DFT results

r2SCAN+rVV10 run on rhombohedral KNbO3 in R3m, Ra substituting for K, 1 in 7 finished: substitution energy = -1.59 eV
r2SCAN run on La2Ir3CuAl4 in C222, Ga at the Al position (Ga_Al) (site 2 of 3), substitution level 1/12 finished: substitution energy = 0.31 eV
PBEsol run on alpha-quartz GeO2 in P3121, Ir substituting for Ge, 1 in 9 finished: substitution energy = 5.98 eV
HSE06 run on ScHfN2 in P4/mmm, Ti at the Hf position (Ti_Hf), substitution level 1/8 finished: substitution energy = 0.31 eV